Computed values

| Crystal | Space group | Theory | Bulk modulus [GPa] |
|---|---|---|---|
| TaCaBa2O6 | C2/m | PBEsol | 112 |
| Rb2Ca2AsSb | P4mm | PET-MAD-S 1.6 (machine-learned potential) | 21 |
| Al3Pd2Nb | P4/mmm | PET-OMAD-S (machine-learned potential) | 151 |
| HfPd6Cd | P4/mmm | PET-OMat-S (machine-learned potential) | 149 |
| WMoNb8 | P-1 | PET-OMat-S (machine-learned potential) | 186 |
| SrCu2Al3 | P6/mmm | HSE06 | 76 |
| Ca3GaN3 | P4/mmm | rev-vdW-DF2 | 75 |
| ZnAu2SiTe4 | I-4 | PBEsol | 58 |
| Ti3MoGe2 | P-3m1 | PBEsol | 166 |
| ZnSc3N | Pm-3m | PBEsol | 113 |
| Y3AsBi2 | P-3m1 | HSE06 | 65 |
| Hf4O | Pm-3m | MACE-MPA-0 (machine-learned potential) | 142 |